Simulation summary

PET-OMat-S (machine-learned potential) gives Zr3TiAu4Al4 (C2/m, No. 12) (remark: doubtful: the cell and its end members may not have kept one structure) an energy relative to the composition-weighted average of TiAuAl and ZrAuAl in their P63/mmc forms of 4.678 meV per atom.

optB88-vdW predicts that ZrTiAu2Al2 (C2/m, No. 12) (remark: doubtful: it includes the strain energy of another functional's geometry) has an energy relative to the composition-weighted average of TiAuAl and ZrAuAl in their P63/mmc forms of -1.000 meV per atom.